Computed values

When LiCrSSe [R3m] is calculated with DFT (PBE), the cell volume per atom is 17.3 Å³/atom.
When the In₃PSb₂(010) surface [Imm2, No. 44] (slab thickness = 20.1 Å) is calculated with revTPSS, the ionization potential is 4.57 eV.
When the TaW₂(001) surface [Fmmm, No. 69] (slab thickness = 20.2 Å) is calculated with PET-MAD-S 1.6 (machine-learned potential), the surface energy γ is 3.50 J/m2.
When Vac_Nb× in TaNbC₂ [R3̄m, No. 166] (28-atom host supercell) is calculated with r2SCAN meta-GGA, the mean outward relaxation of the nearest neighbours around the defect is 0.038 Å and the greatest distance moved by any host atom is 0.116 Å.
We ran PW91 on the nickel diarsenide(111) surface [Fm3̄m, No. 225] (slab thickness = 10.0 Å) and found that its calculated band gap is 0.00 eV. Experimentally, bulk NiAs2 (β, rammelsbergite, marcasite type, Pnnm) has a band gap of 0.05 eV (ceramic, thermal gap, approximate, from data at 400-500 K, resistivity vs temperature).
We ran DFT (PBE) on As_Si in ScZnSi [P6̄m2, No. 187] (1 out of 12) and found that its density of states within about 0.4 eV of the Fermi energy is 0.483 states/eV per atom.
We ran PBE+D3(BJ) on yttrium monochloride [R3̄m, No. 166] and found that its density of states at the Fermi energy is 2.117 states/eV per atom and its average vF is 0.899 10⁵ m/s.
When ZnNi₃O₄ [Pm3̄m, No. 221] is calculated with r2SCAN meta-GGA (remark: not the ground state; doubtful), the cell volume per atom is 9.3 Å³/atom.
We ran PET-OMat-S (machine-learned potential) on the (110) surface of NbAs2 [I4/mmm] (4.8 Å film) and found that its surface energy γ is 0.78 J/m2.
We ran DFT (PBE) on Te₄Se₅ [P1, No. 1] and found that its electron effective mass m* is 0.14 m_e.
When a 2D form of SnGeSe₂ [Pmc2₁, No. 26] (3-layer stack) is calculated with rev-vdW-DF2 (remark: doubtful), the ionization potential is 4.95 eV.
When the hafnium(IV) silicate(001) surface [P2₁/c, No. 14] (slab thickness = 10.0 Å) is calculated with DFT (PBEsol), the calculated band gap is 3.33 eV. When bulk HfSiO4 (amorphous) is measured, the band gap is 6.0 eV.
We ran vdW-DF-C09 on a 2D form of MnGaAlSe₄ [R3m, No. 160] (2-layer stack) and found that its net magnetic moment μ is 0.63 μB per atom.
We ran DFT (PBEsol) on Vac_Sc× in YScInN₃ [P3m1, No. 156] (24-atom host supercell) and found that its mean outward relaxation of the nearest neighbours around the defect is 0.150 Å and its greatest distance moved by any host atom is 0.162 Å.
When the B2 NiMn(110) surface (slab thickness = 6.1 Å) is calculated with revPBE, the work function φ is 4.27 eV.
When Vac_N× (site 3 of 8) in SiGe₅N₈ [Pm, No. 6] (28-atom host supercell) is calculated with DFT (PBE), the mean outward relaxation of the nearest neighbours around the defect is -0.108 Å and the greatest distance moved by any host atom is 0.141 Å.